Computed values

Crystal  Symmetry  System  Method  Volume [Å³ per atom]
Pb₂CdSnTe₄ (lead cadmium tin telluride)  No. 160  -1% strain applied along the [0001] axis  DFT-PBEsol  31.0
HgZn₃SeTe₃  No. 156  -  Stillinger-Weber (force field)  28.0
intermetallic BaPtGaSn₂  No. 107  -  DFT-HSE06  25.2
intermetallic Ta₃NbW₂Ag₂  No. 25  -  DFT-PBEsol  17.0
AgCuTl₂S₄ (silver copper thallium sulfide)  No. 121  +1.2% isotropic strain within the (001) plane  PET-MAD-S 1.6 (machine-learned potential)  23.9
Ca₂PtAuP₂ (calcium platinum gold phosphide)  No. 187  +3% isotropic strain within the (001) plane  DFT-HSE06  21.3
CsLiSe (cesium lithium selenide)  No. 129  -  DFT (LDA)  26.6
CrB-type YSi  No. 63  -  CHGNet 0.3.0 (machine-learned potential)  21.7